r²SCAN gives orthorhombic V3BeN (space group #63) a net spin moment of 0.00 μB per atom.

HSE predicts that orthorhombic La2MnN3 (space group #71) has a net spin moment of 0.00 μB per atom.

GGA-PBE predicts that U4Si2C3 (space group P4/mmm) has a net spin moment of 0.00 μB per atom.

r²SCAN gives orthorhombic Sr2CuPtO5 (space group #65) (remark: the magnetic order is undecided) a net spin moment of 0.04 μB per atom.